Computed values

HSE06 hybrid DFT run on β-Si3N4 (space group P63/m), interstitial Ti, net spin 3 μB at charge +1 and 2 μB at charge 0 (remark: one charge is never the lowest (negative U); such energies were too low in their lab check) finished: classical (Franck-Condon) emission energy for radiative electron capture at charge +1 = 0.22 eV, optical ionization energy (vertical) for electron detrapping from charge 0 = 1.37 eV, vertical optical emission energy, defect to valence band, charge 0 before capture = 4.39 eV, vertical valence-band-to-defect transition energy, initial charge +1 = 5.55 eV
ωB97M-V//ωB97X-D3(BJ) run on gas-phase dissociative ionization e⁻ + InMe3(CO) → InMe2(CO) + CH3⁺ + 2 e⁻ (remark: not checked against measurements) finished: E_th (thermochemical, 0 K) = 12.52 eV
HISS run on low quartz (SiO2), hydrogen interstitial, net spin 0 μB at charge +1 and 1 μB at charge 0 (remark: one charge is never the lowest (negative U); one vibration describes it poorly; from an extrapolated curve; such barriers missed their lab check, and real ones can be far lower) finished: classical barrier for electron capture at charge state +1 (configuration-coordinate diagram) = 0.28 eV, Marcus electron-capture barrier, q = +1 = 0.25 eV, hole capture barrier from Marcus theory (initial charge state 0) = 0.09 eV
r2SCAN+rVV10 run on wurtzite Al0.67Sc0.33N with C on 4.17% of the anion sites and O on 4.17% of the anion sites, stress-free, one quasi-random Al32Sc16C2N44O2 cell finished: volume per cation = 23.03 Å³, c/a = 1.514, mean dimensionless internal parameter, u = 0.3995
r2SCAN+rVV10 on r2SCAN geometries run on single MoS2 sheet, one impact of a neutral 5 eV Cl atom, incident along the normal, on a line that passes 1.44 Å from S at the top and 1.89 Å from S at the top, slab at 0 K, at the moment of the greatest force on the projectile (remark: not checked against measurements; one trajectory, not a mean) finished: potential energy relative to the slab at rest and the projectile at infinity = 3.53 eV
r2SCAN-D4/SMD//B3LYP-D4 run on the aqueous cleavage of the Si-O bond of Si(OSiH3)(OH)F-OSiH3 (a cluster model of SiO2) by water (helped by H3PO4), 3 further explicit waters, etchant at 1 mol/L, associative path (remark: this method missed its lab check) finished: free energy of the pre-reaction complex with respect to the isolated reactants at 25 °C = 13.8 kJ mol⁻¹, ΔG‡(TS1) vs. separated reactants (Si–O formation, 25 °C) = 59.3 kJ mol⁻¹, relative Gibbs energy of intermediate 1 (adduct, 25 °C, separated reactants = 0) = 35.2 kJ mol⁻¹, ΔG‡(TS2, H transfer) measured from the separated reactants at 25 °C = 44.6 kJ mol⁻¹, relative free energy at 25 °C of the adduct formed as the second intermediate, with the sum of the isolated reactants set to zero = 41.3 kJ mol⁻¹, Gibbs energy of the third reaction intermediate (adduct) minus the summed Gibbs energies of the individual reactants at 25 °C = 50.3 kJ mol⁻¹
r2SCAN meta-GGA run on sapphire (Al2O3), hydrogen–calcium complex (H_i–Ca_Al), charge +2, C1 symmetry, atom: the defect's H, with 1 O as neighbours finished: H···O distance to the nearest acceptor that the O–H bond points toward = 1.77 Å, oxygen–oxygen distance from the donor to the closest acceptor that its O–H bond points towards = 2.57 Å, angle at H between the donor O and the nearest acceptor (O) that the O-H group faces = 136 °
LAK on r2SCAN geometries run on In-Zn-O in the amorphous phase (In:Zn at. ratio 1:1), In atom (neighbours O at 2.11, 2.21, 2.22, 2.51 and 2.60 Å; nearest metal Zn at 3.08 Å; 1.88 Å from the defect) with the most spin in its sphere at an O vacancy (charge +1; the missing O was bonded to 4 In; nearest metals In at 1.9 Å, In at 2.2 Å, In at 2.7 Å, In at 2.7 Å and Zn at 3.1 Å) (remark: not checked against measurements; a learned potential made the glass; it may ionize in a larger cell; the isotropic part lacks core polarization; this form is never the stable one in HSE06) finished: ¹¹⁵In isotropic hyperfine coupling constant = 3744 MHz, principal hyperfine parameter A_ii of ¹¹⁵In (smallest in magnitude) = 3680 MHz, intermediate-magnitude principal value of the ¹¹⁵In hyperfine tensor = 3684 MHz, ¹¹⁵In hyperfine coupling tensor principal component (largest in magnitude) = 3869 MHz
B3LYP-D4/C-PCM with no outer waters run on [Ni(CH2N5)2(H2O)4] (solvent: water), octahedral, triplet, ligand bound by 2 ring N; ligand, in any protonation state: 5-aminotetrazolate finished: bond distance d(O–H) for the H with the most positive atomic charge = 0.971 Å, vibrational ZPE = 543.6 kJ mol⁻¹, Ni coordination number = 6
r2SCAN+rVV10 run on Cu_5 cluster on monolayer WSe2, unreacted with the surface (remark: this method missed its lab check; the flat form isn't level) finished: energy of the heaped or upright form less the flat-lying form = -0.05 eV
r2SCAN meta-GGA run on zinc-blende GaAs (space group F-43m), Re on Ga's site, net spin 1 μB at charge +1 and 0 μB at charge 0 (remark: such barriers missed their lab check, and real ones can be far lower) finished: classical barrier for electron capture at charge state +1 (configuration-coordinate diagram) = 1.94 eV, Marcus electron-capture barrier, q = +1 = 2.27 eV, hole capture barrier from Marcus theory (initial charge state 0) = 0.02 eV
HSE06 on r2SCAN geometries run on non-crystalline InGaZnO4, Zn atom (bonded to 4 O; 2.71 Å from the defect) at an O vacancy holding two H (charge +2; as one H on metal and a hydroxyl; the missing O was bonded to 2 In, 1 Ga and 1 Zn; nearest metals In at 2.0 Å, Zn at 2.1 Å, Ga at 2.3 Å, In at 2.8 Å and Zn at 3.2 Å) (remark: such values missed their lab check; a learned potential made the glass) finished: ⁶⁷Zn NQCC (C_Q) = -22.7 MHz
r2SCAN-D4//ωB97X-D3(BJ) run on the gas-phase dissociative ionization e⁻ + Fe(CO)4(NCMe) → Fe(CO)3(NCMe) + CO⁺ + 2 e⁻, NCMe: acetonitrile (remark: not checked against measurements; the double hybrid and the other functionals disagree) finished: E_th (thermochemical, 0 K) = 15.26 eV
r2SCAN-D4//ωB97X-D3(BJ) run on the gas-phase dissociative electron attachment e⁻ + Ni(NH2)2 → Ni(NH2)⁻ + NH2 (remark: not checked against measurements; a ground state's spin is unsure) finished: E_th (thermochemical, 0 K) = 2.59 eV
r2SCAN+rVV10 run on otherwise H-covered Si0.5Ge0.5(001)-2×1, strained to the lattice of Si (−2.0%), reaction SiH2Cl2(g) → SiH2Cl* + Cl* (dissociative adsorption; SiH2Cl goes to the Ge atom and Cl to the Si atom) at the two atoms of one dimer (bare Si and bare Ge), 2.36 nm² cell (remark: one random arrangement of the alloy) finished: d(Si–Ge) at the TS (bond formed) = 2.83 Å, d(Cl–Si) at the TS (bond formed) = 2.32 Å, transition-state interatomic distance of the Si–Cl bond broken in the reaction = 2.23 Å, lower bound on ν_imag at the transition state = 67 cm-1
harmonic transition-state theory on rev-vdW-DF2 run on the reaction Al(EtCp)Cl2* → AlCl2* + (EtCp)* on Al/Co-terminated CoAl(110) (remark: this method missed its lab check on barriers; the program warned about an electronic state) finished: lg(k_fwd/s⁻¹) at 200 °C = 7.2, lg(k_fwd/s⁻¹) at 300 °C = 8.3, lg(k_fwd/s⁻¹) at 400 °C = 9.1, log10 of the reverse rate coefficient in s⁻¹ per surface site at 300 °C, for unit coverages of the reacting species = 9.2, log10 of the reactive sticking coefficient at 300 °C = 0.0
LAK run on Li2Sr3 (space group P42/mnm), r2SCAN structure (remark: the structure isn't fully relaxed) finished: average Fermi velocity = 3.94 ×10⁵ m/s
LAK with a full core hole on r2SCAN geometries run on non-crystalline In–Ga–Zn oxide with [In]:[Ga]:[Zn] = 1:1:2, O atom (neighbours Zn at 1.95 Å (which has 5 O), Zn at 1.96 Å (4 O), Zn at 2.07 Å (4 O), In at 2.20 Å (4 O); 3.38 Å from the defect) at an O vacancy (charge 0; the missing O was bonded to 2 In and 2 Zn; nearest metals Zn at 1.7 Å, In at 1.7 Å, In at 2.3 Å, Zn at 3.0 Å and Ga at 3.5 Å), 1 eV broadening, energy scale calibrated to ZnO's measured peak (remark: not checked against measurements; a learned potential made the glass; the structure isn't a minimum in HSE06) finished: absolute height of the 1st of 3 peaks in the oxygen K-edge absorption spectrum = 1.28 Mb, O K-edge absorption cross section at the 2nd of 3 peaks = 0.56 Mb, σ_abs at the 3rd of 3 O K-edge peaks = 0.52 Mb
r2SCAN+rVV10 run on Lu/Ta co-doped tetragonal Hf0.5Zr0.5O2 (P42/nmc) with 3.12% Lu and 3.12% Ta on the cation sites, stress-free, one quasi-random Hf15Zr15LuTaO64 cell (remark: not checked against measurements) finished: ε_∞ (mean) = 4.93
transition-state theory on optB88-vdW//r2SCAN+rVV10 run on amorphous HfO2 surface bearing 6.7 OH groups per nm², HfCl4 adsorbed on a full inhibitor layer of butanethiol (bound by BuSH + OH* → C4H9S* + H2O; 3.3 per nm²), 1.19 nm² cell, gas at 10 Pa (remark: not checked against measurements; one patch of a glass that a learned potential made; with estimated vibrations) finished: log10(θ) at adsorption-desorption equilibrium for the intact molecule, 250 °C, reactions ignored = -0.2
ωB97X-D3(BJ) run on gaseous SbH⁻, doublet, anion of: antimony monohydride finished: zero-point energy correction = 0.115 eV, harmonic frequency = 1861 cm-1
r2SCAN on r2SCAN+rVV10 geometries run on bare TiN(100), intact adsorbed tricarbonyl(1,3-cyclohexadiene)ruthenium, coverage 0.86 per nm² finished: electron work function (EWF) with adsorbate = 3.05 eV
spin-polarized r2SCAN+rVV10 on geometries relaxed without spin run on shorted capacitor of wurtzite Al0.67Sc0.33N (0001) on Pt(111) and under Al(111), 8 cation planes thick, ordered alloy with zigzag chains of the rarer cation, fcc Pt and fcc Al strained to fit the film, abrupt single-domain model, polarized away from the top interface (remark: the same calculation in HSE06 missed its lab check; an electrode reconstructed) finished: electron Schottky barrier height with polarization pointing away from the interface = 1.08 eV, electron Schottky barrier height with polarization pointing toward the interface = 2.26 eV, hole Schottky barrier height with polarization pointing away from the interface = 2.39 eV, Schottky barrier for holes Φ_Bp (P toward the contact) = 1.21 eV
r2SCAN meta-GGA run on amorphous In-Ga-Zn oxide (In:Ga:Zn = 4:1:1), O atom (bonded to 3 In and 1 Zn; 2.84 Å from the defect) at an O vacancy (charge +2; the missing O was bonded to 4 In; nearest metals In at 2.3 Å, In at 2.3 Å, In at 2.5 Å, In at 2.6 Å and Ga at 3.7 Å) (remark: such values missed their lab check; a learned potential made the glass) finished: ¹⁷O quadrupole coupling constant (C_Q) = 1.94 MHz, quadrupolar asymmetry = 0.66